With PBEsol on rescaled r²SCAN geometries, we obtain for a freestanding 0.95-nm-thick (100)-oriented thin film of Mo [Im-3m] (thickness of 6 atomic planes) a density of states at the Fermi level of 0.867 states/(eV atom).

With scalar-relativistic r²SCAN, we obtain for an isolated neutral Cs–Pt atom pair (spin treatment: unrestricted, state: lowest found) a total spin squared ⟨S²⟩ at an interatomic distance of 0.4 Å of 3.76, a total spin squared ⟨S²⟩ at an interatomic distance of 0.45 Å of 3.76, a total spin squared ⟨S²⟩ at an interatomic distance of 0.5 Å of 3.76, a total spin squared ⟨S²⟩ at an interatomic distance of 0.6 Å of 3.76, a total spin squared ⟨S²⟩ at an interatomic distance of 0.7 Å of 3.76 and a total spin squared ⟨S²⟩ at an interatomic distance of 0.8 Å of 3.76.

Calculations on a Zn atom (bonded to 4 O; 3.64 Å from the defect) at an O vacancy holding one H (charge +1; as H on metal; the missing O was bonded to 2 In and 1 Zn; nearest metals In at 1.9 Å, In at 2.2 Å, Zn at 3.0 Å, Ga at 3.2 Å and In at 3.7 Å) in amorphous mixed oxide of indium, gallium and zinc in the atomic proportions 3:1:1 with LAK on r²SCAN geometries (remark: such values missed their lab check; a learned potential made the glass; includes a lasting rearrangement of the glass; the sign means little, as η is near 1) yield a ⁶⁷Zn quadrupole coupling constant (C_Q) of 20.9 MHz.

With r²SCAN, we obtain for polar orthorhombic (Pca21) ZrO2 with Zn on 3.12% of the cation sites and Mo on 3.12% of the cation sites (stress-free, one quasi-random Zr30ZnMoO64 cell) (remark: not checked against measurements) a cell parameter a of 5.289 Å, a b-axis length of 5.064 Å and a unit-cell edge c of 5.093 Å.

With LAK on r²SCAN geometries, we obtain for an H atom (neighbours In at 2.30 Å (which has 5 O); nearest O at 2.24 and 2.29 Å) with the most spin in its sphere at interstitial H (charge 0; as H on metal; nearest metals In at 2.3 Å, In at 2.5 Å, In at 2.6 Å, Ga at 2.7 Å and In at 2.8 Å) in amorphous InGaZnO4 of low density (4.75 g/cm³) (remark: a learned potential made the glass; the structure isn't a minimum in HSE06; this form is never the stable one in HSE06) a spin-up minus spin-down s-electron count in the atomic PAW sphere of 0.302 electrons.

Calculations on Al2Pt(3 1 1) surface [Fm-3m] (outer planes as cut: Pt/Al/Al/Pt at depths of 0.0/0.4/1.3/1.8 Å) with optB88-vdW//rev-vdW-DF2 (remark: not checked against measurements) yield a γ_surf (at mid-range chemical potentials) of 1.80 J m-2.

With rev-vdW-DF2, we obtain for an adlayer of WCp on W(110) (A = 1.14 nm²) a φ (coverage 0.9 nm⁻²) of 4.51 eV, a Δq_Bader per adsorbate (mean, negative for electron gain) at 0.9 nm⁻² of 0.06 e, a φ (coverage 3.5 nm⁻²) of 3.51 eV, a Δq_Bader per adsorbate (mean, negative for electron gain) at 3.5 nm⁻² of -0.28 e, a φ (coverage 5.3 nm⁻²) of 3.67 eV and a Δq_Bader per adsorbate (mean, negative for electron gain) at 5.3 nm⁻² of -0.35 e.

With ωB97M(2)//PBE0-D3(BJ), we obtain for the gas-phase reaction CrO2I2 → CrO2I + I (remark: far from the other functionals) a bond dissociation enthalpy at 298 K of 247.6 kJ/mol.

Calculations on Sn2AgLi2 [I41/amd] (geometry optimized at the r²SCAN level) with PBEsol + Boltzmann transport with a constant mean free path (remark: not checked against measurements) yield a three-axis-averaged transverse orbital Δρ/ρ(0) at Bℓ = 100 T nm (ℓ the mean free path) of 2.0 %, a three-axis-averaged transverse orbital Δρ/ρ(0) at Bℓ = 1000 T nm (ℓ the mean free path) of 49 %, a longitudinal orbital magnetoresistance Δρ/ρ at Bℓ = 100 T nm, averaged over three axes of 0.81 % and a longitudinal orbital magnetoresistance Δρ/ρ at Bℓ = 1000 T nm, averaged over three axes of 13 %.

With RPBE//rev-vdW-DF2, we obtain for the surface reaction SiI3CH3(a) → CH3(a) + SiI3(a) over Si-terminated PtSi(011) (axes b < a < c) (remark: not checked against measurements; a pose with a barely broken bond is lower) a reaction energy relative to isolated adsorbed species, without coadsorbate interactions of -1.37 eV.

Calculations on the band of the bend of OH bonded to two Hf (the higher in wavenumber of 2 such; one mode per cell) at the reacting site after the step O-H* + SiMe3Cl → O-SiMe3* + HCl on hydroxylated monoclinic HfO2(-111) with terminal and bridging OH densities of 2.3 and 2.3 nm⁻² respectively (simulation cell of 1.3 nm²) with PBEsol (remark: not checked against measurements; the product may have lower forms) yield a surface-normal component of the infrared intensity per cell of 30 km/mol.

With rev-vdW-DF2, we obtain for CH3CH2OH on the (111) surface of copper (remark: this method missed its lab check on binding energies) an adsorption Gibbs free energy ΔG_ads(T, p) at T = 200 °C and p = 10 Pa, harmonic approximation of 0.68 eV, an adsorption Gibbs free energy ΔG_ads(T, p) at T = 300 °C and p = 10 Pa, harmonic approximation of 0.91 eV and an adsorption Gibbs free energy ΔG_ads(T, p) at T = 400 °C and p = 10 Pa, harmonic approximation of 1.14 eV.

Calculations on a surface Zr atom (bonded to 5 F and 4 O; 2.1 Å below the surface's top heavy atom; one of 3 alike) of fluorinated (-111) facet of m-ZrO2 (θ_F = 18.0 nm⁻²) with r²SCAN on r²SCAN+rVV10 geometries (remark: the surface is metastable, as it has a lower form) yield a ground-state Bader charge of Zr of 2.77 e and a Bader charge of Zr with the core hole (hole charge included) of 2.85 e.

Calculations on the reaction [C6H5N]H* + Ru(EtCp)2 → [C6H5N]Ru(EtCp)* + EtCpH (Ru(EtCp)2 = bis(ethylcyclopentadienyl)ruthenium) at a full inhibitor layer of aniline (bound by aniline + OH* → C6H6N* + H2O; 3.9 per nm²), less one molecule per cell, on amorphous Ta2O5 with 4.7 OH/nm² (supercell area of 1.27 nm²) with rev-vdW-DF2//r²SCAN+rVV10 (remark: not checked against measurements; one patch of a glass that a learned potential made; the slab has a lower form) yield an E_TS relative to the separated reactants of 2.13 eV, a ΔE_r for forming the adsorbed products from the non-interacting reactants of 1.30 eV and a ΔE_rxn (separated reactants → separated products) of 2.25 eV.

With HSE06, we obtain for a Fe interstitial defect (Fe_i) in 4H-SiC (4H polytype, charge -1, spin 1/2, about C1 symmetry, nucleus: Fe with 4 C at 1.98 to 2.02 Å and 6 Si at 2.19 to 2.27 Å, part of the defect and with the most spin) (remark: transition-metal guests' couplings missed their lab check; the orbital term is left out, and may be large) a ⁵⁷Fe Fermi contact coupling of -16.5 MHz and a ⁵⁷Fe dipolar hyperfine parameter A_dip (A∥ = A_iso + 2A_dip) of 13.3 MHz.

Calculations on N2O on the siloxane-terminated α-quartz SiO2(0001) surface (coverage 0.70 × 10¹⁴ cm⁻², molecular state) with HSE06-D3//r²SCAN+rVV10 (remark: not checked against measurements) yield an adsorption energy, defined as E(adsorbate/surface) − E(surface) − E(free adsorbate) of -0.22 eV.